Calculated properties

| compound | case | theory | remark | result |
|---|---|---|---|---|
| chlorinated (1̄11)-oriented slab of monoclinic HfO₂ with 9.2 × 10¹⁴ chlorine atoms per cm² | reaction Hf(C2H5)2* + Cl* + C2H6(g) → Hf(C2H5)3* + HCl(g) at a top Hf atom (originally bonded to 4 O and 3 Cl), A = 1.31 nm² per surface cell | r2SCAN+rVV10 | not checked against measurements; includes the strain of a crowded layer; may include a rearrangement of the surface | reaction energy of the ligand's uptake 2.64 eV |
| the Σ3 (111)[1-10] symmetric tilt grain boundary (coherent twin) in fcc Ir | - | PBEsol + Landauer transport | the same calculation in r2SCAN missed its lab check | specific resistance 0.0956 fΩ m²; mean electron reflection probability 15.5 %; Landauer conductance per area 1.620 ×10¹⁵ S/m² |
| 4H-SiC | germanium-on-silicon substitution paired with a missing carbon atom, 4H phase, charge state +2, on the C site coordinated by 4 Si at 1.89 Å and the Si site coordinated by 4 C at 1.89 to 1.90 Å | r²SCAN | the vacancy's electrons may be shared out unevenly | Bader charge of C (mean over 3 atoms 2.4 Å from the defect's centre) -2.40 e; Bader charge of Si (mean over 2 atoms 2.5 Å from the defect's centre) 2.31 e; Bader charge of Si (one atom 2.6 Å from the defect's centre) 2.45 e; Bader charge of C (mean over 6 atoms 3.2 Å from the defect's centre) -2.74 e; Bader charge of C (mean over 2 atoms 3.8 Å from the defect's centre) -2.74 e; Bader charge of C (one atom 3.9 Å from the defect's centre) -2.75 e |
| amorphous 1:3:2 indium-gallium-zinc oxide | O atom (bonded to 1 In, 1 Ga and 2 Zn; 3.06 Å from the defect) at interstitial H (charge -1; as H on metal; nearest metals Ga at 1.5 Å, Zn at 2.6 Å, Ga at 3.0 Å, Ga at 3.0 Å and Ga at 3.1 Å) | r²SCAN | such values missed their lab check; a learned potential made the glass; usually not the lowest form at this charge; the sign means little, as η is near 1 | quadrupole coupling C_Q of ¹⁷O -2.52 MHz; field-gradient asymmetry η 0.90 |
| AlB2-type ZrB₂ | crystal structure from r2SCAN | LAK | - | mean Fermi velocity 9.77 ×10⁵ m/s |
| otherwise bare Y₂O₃(111) slab in the bixbyite structure carrying 3.1 adsorbed HCl per nm² | A = 1.94 nm² per surface cell | r2SCAN+rVV10 | a rebuilt layer, which a real surface needn't reach | mean Bader charge before the modification (surface Y bonded to 1 Cl of the added atoms) 2.19 e; mean Bader charge after the modification (surface Y bonded to 1 Cl of the added atoms) 2.22 e; mean length of the intact back bonds to O before the modification (surface Y bonded to 1 Cl of the added atoms) 2.259 Å; mean length of the intact back bonds to O after the modification (surface Y bonded to 1 Cl of the added atoms) 2.307 Å |
| pair of neutral C and V atoms in vacuum | lowest state found, E(AB) − E(A) − E(B) | scalar-relativistic r2SCAN | not checked against measurements; r2SCAN's free V atom has a configuration that isn't the lowest in CCSD(T) | interaction energy (1.2 Å apart) 1.519 eV; interaction energy (1.3 Å apart) -1.386 eV; interaction energy (1.4 Å apart) -2.973 eV |
| amorphous SiO_x network with stoichiometry x = 1.5 (represented by Si₄₄O₆₆) | reaction Si-O + H2O → Si-OH + H-O of one molecule with one Si-O bond, one site chosen for a low TS energy: bond length 1.65 Å, Si under attack bound to 3 O and 1 Si, departing O bound to 2 Si, ∠Si–O–Si = 121° | rev-vdW-DF2 on r2SCAN+rVV10 geometries | not checked against measurements; the glass is a bond-switching model | energy of the molecule beside the bond before it reacts (relative to the free gas and the empty glass) -0.41 eV |
| Si(111), with one H on each top Si atom | F atom (in C5H3F6O2; bonded to C; one of 6 alike) of reacted hexafluoroacetylacetone (enol) (turned into C5H3F6O2 (with H from the slab, on Si)), coverage 0.87 per nm² | r2SCAN ΔSCF on r2SCAN+rVV10 geometries | its lab check passed, but had no case like this; other products may be lower | core-level F 1s binding energy (from the vacuum level of the adsorbate-free surface, calibrated to one measured line) 692.78 eV |
| amorphous SiO2 with 4.1 OH per nm² | tetrakis(tert-butoxo)hafnium adsorbed on a full inhibitor layer of acetic acid (bound by AcOH + OH* → C2H3O2* + H2O; 3.4 per nm²), less one molecule per cell,, 1.45 nm² cell | transition-state theory on ωB97M-V//r2SCAN+rVV10 | not checked against measurements; one patch of a glass that a learned potential made; the slab has a lower form; with estimated vibrations | Arrhenius activation energy of molecular desorption (250 °C) 1.19 eV; log10 of the rate constant of molecular desorption in s⁻¹ (150 °C) 9.0; log10 of the rate constant of molecular desorption in s⁻¹ (250 °C) 11.8 |
| chlorine-passivated silicon (001) surface with 2×1 periodicity | reaction SiH4(g) + Cl* → SiH3* + HCl(g) (exchange with a surface group; the two bonds swap partners) at a surface Ge atom next to Si, lateral cell area of 2.36 nm² | r2SCAN+rVV10 | other bonds change too | length of the new Si-Ge bond in the product 2.39 Å |
| dicobalt hexacarbonyl tert-butylacetylene adsorbed on hydroxylated monoclinic ZrO2(-111), with 4.5 bridging OH per nm² | coverage 0.75 per nm², reacted: 1 of its O on 1 Zr, 1 of its Co on 1 O, rearranged, and in the adsorbate 1 Co-C bond opened and 1 C-C and 1 Co-C bonds formed, and in the surface 1 Zr-O bond opened | HSE06-D3//r2SCAN+rVV10 | not checked against measurements; other products may be lower | reactive adsorption energy from the gas (negative if exothermic) -1.83 eV |
| the aqueous cleavage of the Si-N bond of Si(NH2)3-NHSiH3 (a cluster model of silicon nitride) by acid hydrolysis with H3O⁺ | 3 further explicit waters, etchant at 1 mol/L, associative path | DLPNO-CCSD(T)/CBS//B3LYP-D4 plus ωB97M-V/SMD solvation | this method missed its lab check | Gibbs energy of the reactant complex relative to the separated reactants (25 °C) -23.0 kJ/mol; Gibbs energy of the first transition state relative to the separated reactants (Si-O forms, 25 °C) -0.6 kJ/mol; Gibbs energy of the first intermediate relative to the separated reactants (adduct, 25 °C) -18.8 kJ/mol; Gibbs energy of the second transition state relative to the separated reactants (3 H transfers, 25 °C) 5.3 kJ/mol; Gibbs energy of the second intermediate relative to the separated reactants (adduct, 25 °C) -76.1 kJ/mol; Gibbs energy of the third transition state relative to the separated reactants (Si-O forms, 25 °C) -17.9 kJ/mol |
| gaseous Sc(vinyl)2 | name: divinylscandium | ωB97M-V//ωB97X-D3(BJ) | not checked against measurements | adiabatic ionization energy 5.53 eV |
| P4mm PbTiO₃(001) slab between two RuO₂-terminated SrRuO₃(001) electrodes held at the same potential | monodomain ferroelectric of 17 cation planes with PbO terminations, cubic-perovskite-type SrRuO₃ epitaxially strained to it, atomically sharp interfaces | r2SCAN+rVV10 | not checked against measurements; a band edge is near the Fermi level in r2SCAN+rVV10, so carriers may spill into the film | out-of-plane electric field in the film (negative if it opposes the polarization) -4.1 MV/cm |
| H at the Mo(110)/TiN(001) coincidence interface | A = 0.84 nm² per solute, coincidence lattice of 12:10 surface meshes, azimuthal rotation 26.2°, TiN strained by -1.9% and -4.1% | PBEsol | the same calculation in r2SCAN missed its lab check; an idealized interface, with no sites tried inside the TiN; the fracture surfaces are metastable | Rice-Wang change in the work of separation per solute atom (negative if embrittling) (solute on the TiN fracture surface) 0.88 eV |
| Si₂H₆/Si-terminated NbSi₂(101̄2) with an I precoverage of 5.2 nm⁻² | lateral cell area: 1.53 nm² | RPBE//rev-vdW-DF2 | the same calculation in rev-vdW-DF2 missed its lab check on clean surfaces; the surface itself rearranges; an adsorbed state may be short-lived; it may split as it lands; it binds differently on the clean surface | change in adsorption energy from the clean surface (positive if weaker) 0.58 eV |
| amorphous In-Zn-O with In:Zn = 1:3 | O atom (bonded to 1 In and 3 Zn; 2.97 Å from the defect) at an O vacancy holding one H (charge -1; as H on metal; the missing O was bonded to 1 In and 3 Zn; nearest metals In at 1.4 Å, Zn at 1.8 Å, Zn at 2.1 Å, Zn at 2.7 Å and Zn at 3.3 Å) | HSE06 on r2SCAN geometries | such values missed their lab check; a learned potential made the glass; it may ionize in a larger cell; metals trap two of the electrons, and in HSE06 such forms are almost never as stable as charge +1 | quadrupole coupling C_Q of ¹⁷O 2.81 MHz |
| formation of N(CH₃)₂* and SiBr* from SiBrN(CH₃)₂* on (101̄1)-oriented hexagonal MoSi₂ with a terminating Si layer | - | RPBE//rev-vdW-DF2 | the saddle has no imaginary mode on a rigid slab; the surface itself rearranges | activation barrier from the adsorbed reactant 0.35 eV |
| butanal adsorbed on bare TiN(100) | coverage 0.86 per nm², intact | r2SCAN+rVV10 | - | shortest bond from adsorbate C to surface Ti 2.26 Å; shortest bond from adsorbate O to surface Ti 1.83 Å; largest change in C-O bond length on adsorption 0.227 Å; largest change in C-C bond length on adsorption 0.021 Å; largest change in C-H bond length on adsorption 0.015 Å |
| Al substituting for Zr in a TiN(001)/monoclinic ZrO₂(010)/TiN(001) stack | distance to the outermost electrode plane 2.4 Å, interface 1, neighbours: 1 N, 6 O, sheet density 9.2×10¹³ cm⁻² | HSE06 | one site in one model; only its sign was checked against measurements | shift of the electron barrier (positive if the effective work function rises) 0.15 eV |
| Ru(0001) with an adatom | reaction Ru(CO)* → Ru(CO)(g) at the added Ru atom (originally bonded to 3 Ru), 1.57 nm² cell | rev-vdW-DF2//r2SCAN+rVV10 | not checked against measurements; its electronic state is in doubt | desorption energy of the etch product 4.50 eV |
| a shorted capacitor of wurtzite AlN (0001) between SrO-ended SrRuO3(001) electrodes | 8 cation planes thick, cubic perovskite SrRuO3 strained to fit the film, abrupt single-domain model | RPBE on r2SCAN+rVV10 geometries | not checked against measurements; an electrode reconstructed; carriers spilled into the film in r2SCAN+rVV10, so barriers and fields reflect a pinned band edge, not the interface | out-of-plane electric field in the film (negative if it opposes the polarization) -27.0 MV/cm |
| amorphous 4:1:1 indium-gallium-zinc oxide | O atom (neighbours In at 2.08 Å (which has 6 O), In at 2.12 Å (5 O), In at 2.13 Å (5 O)), quenched sample no. 3, free of defects, convolved with a 1 eV broadening function, energies calibrated on the observed peak of ZnO | LAK with a full core hole on r2SCAN geometries | such values missed their lab check; a learned potential made the glass | onset of the O K-edge absorption (where the cross-section reaches 0.25 Mb) 531.25 eV; centroid of the O K-edge absorption (over 528 to 548 eV) 538.36 eV; peak energy of the O K-edge absorption (1st of 3 peaks) 532.6 eV; peak energy of the O K-edge absorption (2nd of 3 peaks) 539.5 eV; peak energy of the O K-edge absorption (3rd of 3 peaks) 545.6 eV |